First-principles data

adsorbed P2 on Si-terminated C54-TiSi₂(111) | RPBE//rev-vdW-DF2 (remark: the same calculation in rev-vdW-DF2 missed its lab check; some starts fell apart, so it may be short-lived) | formation energy (against PH3(g) and H2(g)): -0.72 eV
CH₃CCH₃ adsorbed on Si-terminated t-WSi₂(112) | optB88-vdW//rev-vdW-DF2 (remark: the same calculation in rev-vdW-DF2 missed its lab check) | formation energy (against CH4(g) and H2(g)): 1.81 eV
CH₃CHCHCH₂/Rh(111) | optB88-vdW//rev-vdW-DF2 (remark: the same calculation in rev-vdW-DF2 missed its lab check) | formation energy (against CH4(g) and H2(g)): 2.13 eV
Rh(CH3C(O)CC(CH3)O) adsorbed on Al/Rh-terminated RhAl(110) | r2SCAN+rVV10//rev-vdW-DF2 (remark: the same calculation in rev-vdW-DF2 missed its lab check) | formation energy (against Rh(s), CH4(g), H2O(g) and H2(g)): 5.92 eV
interstitial O in amorphous InGaZnO4, at a site where it rests at charge 0 as a peroxide ion, with O bonded to Ga at 1.86 Å, and O bonded to Zn at 2.01 Å, In at 2.15 Å, Fermi level at the conduction band minimum, against ½O2 | HISS (remark: a learned potential made the glass; not checked against measurements, and a related check on crystals missed; one site in one model) | formation energy (charge 0): 0.63 eV | formation energy (charge -2): -1.97 eV
missing Si atom close to the Si₄O₅N₂/Si(001) heterointerface, 0.6 Å into the Si from interface 2, at a site bonded to 2 O + 2 Si, Fermi level at the VBM of Si, against Si | r²SCAN (remark: one site in one model; includes a wider rearrangement of the stack; the carrier is trapped on other atoms nearby; a charge may be bound only by the small cell; not checked against measurements) | formation energy (charge +1): 3.67 eV
Ru(CH3C(CH2)CHC(CH2)CH2)(EtCp) adsorbed on Ru(10-15) | RPBE//rev-vdW-DF2 (remark: the same calculation in rev-vdW-DF2 missed its lab check) | formation energy (against Ru(s), CH4(g) and H2(g)): 14.57 eV
Co(0001) surface with adsorbed Co(CH₃C(O)CHC(CH₂)O) | RPBE//rev-vdW-DF2 (remark: the same calculation in rev-vdW-DF2 missed its lab check) | formation energy (against Co(s), CH4(g), H2O(g) and H2(g)): 7.87 eV
COOH on Cp-precovered Mo(110) (2.3 Cp/nm²), 1.75 nm² cell | optB88-vdW//rev-vdW-DF2 (remark: the same calculation in rev-vdW-DF2 missed its lab check on clean surfaces) | formation energy (against H2O(g), CH4(g) and H2(g)): 0.37 eV
O-site N dopant in amorphous InGaZnO (In/Ga/Zn = 3/1/1), at an O site originally bonded to Ga at 1.86 Å, Zn at 2.06 Å, In at 2.34 Å, In at 2.48 Å, Fermi level at the conduction band minimum, against ½N2 and ½O2 | r²SCAN (remark: a learned potential made the glass; not checked against measurements, and a related check on crystals missed; one site in one model) | formation energy (charge +1): 4.62 eV | formation energy (charge -1): 4.34 eV
BHF/Ir(111) | RPBE//rev-vdW-DF2 (remark: the same calculation in rev-vdW-DF2 missed its lab check) | formation energy (against BH3(g), HF(g) and H2(g)): -1.93 eV
Ta(C₂H₄)F₄ on Al-terminated Al₃Ta(110) | optB88-vdW//rev-vdW-DF2 (remark: the same calculation in rev-vdW-DF2 missed its lab check; some starts fell apart, so it may be short-lived) | formation energy (against Ta(s), CH4(g), HF(g) and H2(g)): -5.10 eV
N_O in amorphous Ga-Zn oxide (Ga:Zn = 1:2), at an O site originally bonded to Ga at 1.92 Å, Zn at 1.96 Å, Zn at 1.99 Å, Zn at 2.09 Å, Fermi level at the conduction band minimum, against ½N2 and ½O2 | DD-PBE0 (remark: a learned potential made the glass; not checked against measurements, and a related check on crystals missed; a single hole may be bound too weakly; one site in one model) | formation energy (charge 0): 4.72 eV
Ta(NH)I4 adsorbed on N-terminated ε-TaN(10-11) | r2SCAN+rVV10//rev-vdW-DF2 (remark: the same calculation in rev-vdW-DF2 missed its lab check) | formation energy (against Ta(s), HI(g), NH3(g) and H2(g)): -9.67 eV
F_O in amorphous In-Ga oxide (In:Ga = 1:5), at an O site originally bonded to Ga at 1.84 Å, Ga at 1.87 Å, In at 2.09 Å, Fermi level at the conduction band minimum, against ½F2 and ½O2 | HISS (remark: a learned potential made the glass; not checked against measurements; one site in one model) | formation energy (charge -1): 0.00 eV
N_O in amorphous Ga-Zn oxide (Ga:Zn = 1:5), at an O site originally bonded to Zn at 1.88 Å, Zn at 1.90 Å, Ga at 1.98 Å, Fermi level at the conduction band minimum, against ½N2 and ½O2 | HISS (remark: a learned potential made the glass; not checked against measurements, and a related check on crystals missed; a single hole may be bound too weakly; one site in one model) | formation energy (charge 0): 4.69 eV